Computed values

gas-phase formation of Zr(SiCl$_3$)F$_3$ and SiCl$_3$F from ZrF$_4$ and Si$_2$Cl$_6$ by silylation
functional: PW6B95-D3(BJ)//ωB97X-D3(BJ)
remark: not checked against measurements; an atom bridges the metal and another atom in the product
reaction enthalpy at 298 K: 69.4 kJ/mol

zinc-blende GaP (F-43m), Li on Ga's site, net spin 1 μB at charge -1 and 0 μB at charge -2
functional: HISS
remark: this method missed its lab check
transition level above valence band (-1/-2): 0.61 eV
transition level below conduction band (-1/-2): 1.93 eV

surface reaction CH$_3$CH$_2$OH_ads → CH$_2$CH$_2$OH_ads + H_ads on Mo(110) with 5.3 × 10¹⁴ cm⁻² of preadsorbed I, supercell area of 1.12 nm²
functional: optB88-vdW//rev-vdW-DF2
remark: the same calculation in rev-vdW-DF2 missed its lab check on clean surfaces' barriers; the layer rearranges into a higher form than its reference, and a lower one may exist; the barrier may be too high, as the path starts above the reactants' lowest state
activation barrier from the adsorbed reactant: 1.24 eV

zirconium (P6$_3$/mmc), Co replacing Zr at the I$_2$ fault, (0001) plane,
functional: r2SCAN meta-GGA
distance from Co to its nearest atom (on the site nearest the fault plane): 3.111 Å
distance from Co to its nearest atom (far from the fault): 2.803 Å
relaxation volume (far from the fault): -11.5 Å³

a single Ta adatom on Nb(110)
functional: transition-state theory on RPBE with r2SCAN+rVV10's prefactor
remark: the same calculation in r2SCAN+rVV10 missed its lab check on barriers
rate per path of hopping in the easiest direction (25 °C): 570000 s⁻¹
rate per path of hopping in the easiest direction (100 °C): 1.1e+07 s⁻¹
rate per path of hopping in the easiest direction (250 °C): 3.2e+08 s⁻¹
rate per path of hopping in the easiest direction (400 °C): 2.1e+09 s⁻¹

InGaZnO$_4$ (amorphous, quench rate = 3 K/ps), Ga atom (bonded to 4 O; 2.93 Å from the defect) at interstitial H (charge -1; as H on metal; nearest metals In at 1.8 Å, Zn at 2.5 Å, Ga at 2.9 Å, In at 3.1 Å and Ga at 3.1 Å)
functional: r2SCAN meta-GGA
remark: not checked against measurements; a learned potential made the glass; usually not the lowest form at this charge; includes a lasting rearrangement of the glass; without the cell's charged background, about 0.2 eV higher per unit of positive charge; with the core hole its sign may differ
initial-state Ga 1s binding-energy shift (relative to its element's mean in the defect-free film): -0.28 eV
initial-state Ga 1s binding-energy shift (relative to the same atom without the defect): -0.13 eV

monoclinic HfO2 (P21/c), Be on Hf's site, charge -1, spin 1/2, about C1 symmetry, nucleus: Hf with 7 O at 2.02 to 2.25 Å, 4.23 Å from the atom with the most spin
functional: PBEsol on HSE06 geometries
remark: this charge is never the stable one; the isotropic part lacks core polarization
isotropic ¹⁷⁷Hf hyperfine coupling a: 24.8 MHz
axial ¹⁷⁷Hf hyperfine coupling b (A∥ = a + 2b): 5.79 MHz

2H-aluminum nitride, aluminum-site tantalum (Ta$_{Al}$), charge 0, spin 1, about C3v symmetry, nucleus: Ta with 5 N at 2.04 to 2.65 Å, part of the defect and with the most spin
functional: HSE06 hybrid DFT
net spin on the atom (in its Voronoi cell): 1.296 electrons
net s spin on the atom (in its PAW sphere): 0.181 electrons
net p spin on the atom (in its PAW sphere): -0.001 electrons
net d spin on the atom (in its PAW sphere): 1.185 electrons
net f spin on the atom (in its PAW sphere): 0.002 electrons

a-In–Ga–Zn–O with cation ratio In:Ga:Zn = 2:1:2, O atom (neighbours Zn at 2.05 Å (which has 4 O), In at 2.10 Å (4 O), In at 2.15 Å (6 O), In at 2.17 Å (4 O); 2.68 Å from the defect) at an O vacancy with one H 2.2 Å away (charge -1; as H on metal; the missing O was bonded to 3 In and 1 Ga; the metals nearest to the vacant site are Ga at 1.6 Å, In at 2.2 Å, In at 2.5 Å, In at 2.5 Å and Ga at 3.4 Å)
functional: LAK on r2SCAN geometries
remark: such values missed their lab check; a learned potential made the glass; it may ionize in a larger cell; metals trap two of the electrons, and in HSE06 such forms are almost never as stable as charge +1
quadrupole coupling C_Q of ¹⁷O: -1.58 MHz
field-gradient asymmetry η: 0.18

ZB indium(III) phosphide, silicon-vacancy pair (Si$_{In}$–Va$_{P}$), charge +1, spin 1/2, about Cs symmetry, nucleus: P with 4 In at 2.54 to 2.59 Å, 6.62 Å from the atom with the most spin, mean of 2 alike
functional: PBEsol on HSE06 geometries
net spin on the atom (in its Voronoi cell): 0.018 electrons

the reaction Al(CH3)2Cl* → Al(CH3)2* + Cl* on Al-terminated Al3Ti(110) precovered with 3.6 N(CH3)2 per nm², 1.4 nm² cell
functional: rev-vdW-DF2
remark: the layer rearranges into a higher form than its reference, and a lower one may exist
Al-Cl distance in the transition state (breaking bond): 2.87 Å
magnitude of the transition state's imaginary frequency (rigid slab): 65 cm-1
net Bader charge on the adsorbate in the transition state: -0.22 e
zero-point correction to the forward barrier: 0.02 eV

Si(100)-(2×1):NH$_2$,H (1 NH$_2$ + 1 H per dimer, all NH$_2$ on one side of the row), reaction N-H* + AlCl3 → N-AlCl2* + HCl (first ligand exchange), cell area 1.18 nm²
functional: HSE06-D3(BJ)//r2SCAN+rVV10 with a CCSD(T) cluster correction
remark: not checked against measurements
adsorption energy before reaction (negative if bound): -2.14 eV
reaction energy (from the separated reactants to the separated products): -0.90 eV
reaction energy (from the separated reactants to the adsorbed products, before desorption): -1.24 eV
desorption energy of the gaseous product: 0.34 eV